Calculated properties

Within DFT-PBEsol, Ag2CoSc3 [P4/mmm] (ε_biax = +0.75% in the (001) plane) is found to have a N(E) within ~0.2 eV of EF of 0.845 states/eV per atom, a spin polarization P close to the Fermi level of -1.20 %, a maximum local spin moment of 0.675 Bohr magnetons, a magnetocrystalline anisotropy energy (MAE, easy axis positive) of 0.010 meV per atom, a Ku of 0.087 MJ/m³ and a μ_orb of the most magnetic element of 0.041 Bohr magnetons.
CoFeMn2N4 [I-4] was studied in DFT-PBEsol, where its N(E) within ~0.2 eV of EF equals 0.879 states/eV per atom.
Within MACE-MPA-0 (machine-learned potential), Cr2N5Nb2V [P-1] (chemically ordered, P-1) is found to have a volume of 9.6 Å³/atom.
Within OFR2, AgCaGa3 [I-4m2] is found to have an enthalpy of formation of -0.39 eV atom⁻¹.